## Ta2Pd9Te in P4/mmm, Nb substituting for Ta, 1 in 4
r²SCAN+D3(BJ) results
energy of substitution: 0.21 eV

## Ti3Sn in Pm-3m, cubic, Zr on the Sn site (Zr_Sn), 1 in 8
r²SCAN+rVV10 results
energy of substitution: 1.67 eV